triclinic Bi(N₃)₃ (P1̄)
functional: r2SCAN+rVV10 shifted to the HSE06 gap
direct absorption edge (α = 1 μm⁻¹): 3.29 eV
theoretical absorption onset relative to the band gap: 0.30 eV
direct absorption edge (α = 10 μm⁻¹): 3.78 eV
absorption coefficient at 589 nm from direct transitions: 0.00 per μm
maximum theoretical PV efficiency for a 0.5-micrometer-thick absorber (direct absorption only): 2.4 %

triclinic Ca₂MgAl₂Si₃O₁₂ (P1)
functional: r2SCAN shifted to the HSE06 gap
direct absorption edge (α = 1 μm⁻¹): 7.03 eV
theoretical absorption onset relative to the band gap: 0.13 eV
direct absorption edge (α = 10 μm⁻¹): 8.01 eV
absorption coefficient at 589 nm from direct transitions: 0.00 per μm
maximum theoretical PV efficiency for a 0.5-micrometer-thick absorber (direct absorption only): 0.0 %

monoclinic C₁₈H₁₈O₆Zn (C2)
functional: r2SCAN+rVV10 shifted to the HSE06 gap
direct absorption edge (α = 1 μm⁻¹): 3.88 eV
theoretical absorption onset relative to the band gap: 0.24 eV
direct absorption edge (α = 10 μm⁻¹): 3.89 eV
absorption coefficient at 589 nm from direct transitions: 0.00 per μm
maximum theoretical PV efficiency for a 0.5-micrometer-thick absorber (direct absorption only): 0.1 %

monoclinic K₂Zn₂O₃ (C2/m)
functional: r2SCAN shifted to the HSE06 gap
direct absorption edge (α = 1 μm⁻¹): 3.15 eV
theoretical absorption onset relative to the band gap: 0.05 eV
direct absorption edge (α = 10 μm⁻¹): 4.14 eV
absorption coefficient at 589 nm from direct transitions: 0.00 per μm
maximum theoretical PV efficiency for a 0.5-micrometer-thick absorber (direct absorption only): 3.0 %

Ca2ICl3 (C2/m)
functional: r2SCAN+rVV10 shifted to the HSE06 gap
direct absorption edge (α = 1 μm⁻¹): 5.35 eV
theoretical absorption onset relative to the band gap: 0.06 eV
direct absorption edge (α = 10 μm⁻¹): 6.07 eV
absorption coefficient at 589 nm from direct transitions: 0.00 per μm
maximum theoretical PV efficiency for a 0.5-micrometer-thick absorber (direct absorption only): 0.0 %

monoclinic NaRuF₅ (C2/c)
functional: r2SCAN shifted to the HSE06 gap
direct absorption edge (α = 1 μm⁻¹): 3.52 eV
theoretical absorption onset relative to the band gap: 0.75 eV
direct absorption edge (α = 10 μm⁻¹): 3.59 eV
absorption coefficient at 589 nm from direct transitions: 0.00 per μm
maximum theoretical PV efficiency for a 0.5-micrometer-thick absorber (direct absorption only): 1.9 %

monoclinic Fe₂ZrF₈ (C2/m)
functional: r2SCAN+U shifted to the HSE06 gap
direct absorption edge (α = 1 μm⁻¹): 3.91 eV
theoretical absorption onset relative to the band gap: 0.15 eV
direct absorption edge (α = 10 μm⁻¹): 6.43 eV
absorption coefficient at 589 nm from direct transitions: 0.00 per μm
maximum theoretical PV efficiency for a 0.5-micrometer-thick absorber (direct absorption only): 0.1 %

trigonal POF₃ (P3̄m1)
functional: r2SCAN+rVV10 shifted to the HSE06 gap
direct absorption edge (α = 1 μm⁻¹): 8.19 eV
theoretical absorption onset relative to the band gap: 0.15 eV
direct absorption edge (α = 10 μm⁻¹): 9.23 eV
absorption coefficient at 589 nm from direct transitions: 0.00 per μm
maximum theoretical PV efficiency for a 0.5-micrometer-thick absorber (direct absorption only): 0.0 %